La2Ir5Zn5 [Pmmm]
functional: r²SCAN
remark: metallic, and in good metals electrons carry most of the heat
ratio of bulk to shear moduli (K/G): 2.29
longitudinal sound velocity vL: 4.45 km s⁻¹
transverse speed of sound: 2.34 km s⁻¹
average speed of sound: 2.62 km s⁻¹
ΘD: 301 K
amorphous limit of the lattice thermal conductivity: 0.76 W m-1 K-1

Y8GeTe3S3 [R-3m]
functional: r²SCAN+rVV10
absorption cross section per unit volume of a small sphere in water from 400 to 700 nm: 23 μm²/μm³
absorption cross section per unit volume of a small sphere in water from 700 to 1350 nm: 11 μm²/μm³

Ca2BiTaO6 [Cmc21]
functional: HSE06
calculated energy band gap: 4.34 eV

ScMgGaSn [Pmmm]
functional: r²SCAN
elastic stiffness C11: 139 GPa
elastic stiffness C12: 40.5 GPa
elastic stiffness C13: 50.0 GPa
elastic stiffness C22: 109 GPa
elastic stiffness C23: 39.4 GPa
elastic stiffness C33: 101 GPa